Calculated properties

We ran r2SCAN on an O vacancy with added N near the interface of amorphous SiO2 on amorphous InGaZnO4 (model 2) (0.5 Å into the amorphous SiO2 from interface 2) (remark: one site in one model; the same calculation in HSE06 missed its lab check) and found that its +2/0 trap level above the valence band edge of amorphous InGaZnO₄ is 0.78 eV.